Simulation summary

With rev-vdW-DF2//r2SCAN+rVV10, we obtain for the etch step (*O)SiCl3 + HCl(g) + H2O(g) → *OH + H2O(g) + SiCl4(g) (HCl breaking the last Si-O back bond, with H2O as the proton's relay; once the site has reacted with 2 HCl) on (101) surface of α-cristobalite SiO2 with 4.9 chlorine atoms per square nanometer (cell area 1.63 nm²) (remark: not checked against measurements) a co-adsorption energy of both molecules before reaction (negative if bound) of -0.63 eV, a reaction energy (from the separated reactants to the separated products) of 0.35 eV, a reaction energy (from the separated reactants to the adsorbed products, before desorption) of -0.70 eV and a desorption energy of both gaseous products of 1.06 eV.